With r2SCAN, we obtain for K$_{3}$Mg$_{2}$F$_{7}$ (I4/mmm) a potassium 3p occupation number per atom of 6.0, a centre of gravity of the occupied K 3p states with respect to the top of the valence band of -9.42 eV, a fluorine 2p occupation number per atom of 5.8 and a centre of gravity of the occupied F 2p states with respect to the top of the valence band of -1.06 eV.
Calculations on Cr$_{2}$PdPt$_{5}$ (Pbam) with r2SCAN yield a total DOS at the Fermi energy calculated with SOC of 1.20 per eV per atom.